rev-vdW-DF2 predicts that an antiparallel bilayer of CdI2-type ZnBr2 on SnSe2 sliding from AbC AcB to AbC BaC stacking (stacking listed bottom to top, anions in uppercase, layers strained to a common in-plane lattice constant) (remark: not checked against measurements; sensitive to the choice of valence shells) has an interlayer binding energy (in AbC AcB stacking) of 14.74 meV/Å², a sliding barrier (out of AbC AcB stacking) of 14.75 meV per unit cell, a sliding barrier per area (out of AbC AcB stacking) of 1.180 meV/Å², a sliding barrier (out of AbC BaC stacking) of 12.42 meV per unit cell and a peak interlayer shear stress (out of AbC AcB stacking) of 262 MPa.